Q: What does DFT (r2SCAN) give for V4Re [R-3m, #166]?
A: The real part of the dielectric constant at a wavelength of 633 nm is 1.6 and the imaginary part of the dielectric function at 633 nm is 26.

Q: What does DFT (r2SCAN) give for Y4Ni11In20 [C2/m, #12]?
A: The mean net atomic charge of Y from Bader analysis is 1.59 e, the mean net atomic charge of Ni from Bader analysis is -0.59 e and the mean net atomic charge of In from Bader analysis is 0.01 e.